DFT results

Calculations on In₂Al₂As₃N (space group P3m1) with GGA-PBEsol (remark: doubtful: the cell and its end members may not have kept one structure) yield an energy of mixing from InAlN2 and InAlAs2 in the P3m1 structure of 173.8 meV/atom.